Calculated properties

MgY2S4 in P-6m2 by PBE => hole conductivity effective mass (directional harmonic mean) 1.928 mₑ, Voigt–Reuss–Hill shear modulus 8.12 GPa, aggregate Young's modulus Y (VRH) 23.18 GPa, C11 59.82 GPa, C12 51.61 GPa
hexagonal MoP, uniaxial [0001] strain of -2.4%, laterally clamped by LDA => mean nearest-neighbor separation 2.406 angstrom, shortest P–neighbor distance in the first coordination shell 2.406 angstrom, distance from P to its farthest first-shell neighbor 2.406 angstrom
Ni5Te8 in P-3m1 by PET-OMat-S (machine-learned potential) => cell volume per atom 21.6 Å^3/atom
CoMnP in P-62m by PBEsol => total magnetic moment per atom 0.97 Bohr magnetons per atom; vs measured: CoMnP (Pnma): saturation moment per atom 1 μB (approximate)
L12 Ag3Au in Pm-3m by BLYP => cell volume per atom 19.1 Å^3/atom
HfMo2N3 in Cm by PW91 (remark: doubtful: it includes the strain energy of another functional's geometry) => heat of formation -0.80 eV atom⁻¹
Ag5CuSn2 in Pm by WC => density of states within about 0.2 eV of the Fermi energy 0.263 states/eV per atom
ZrSn3Se8 in P-3m1 by rev-vdW-DF2 (remark: doubtful: the gap is so narrow that the bands may be inverted) => hole conductivity effective mass (directional harmonic mean) 0.553 mₑ